At the r²SCAN level, a neutral V_N center (next to 1 In and 5 Sc) in YSc3In2N6 in Amm2 (simulation box of 24 atoms) shows an average displacement of first-nearest-neighbor atoms away from the defect site of 0.041 Å and a maximum host-atom displacement of 0.363 Å.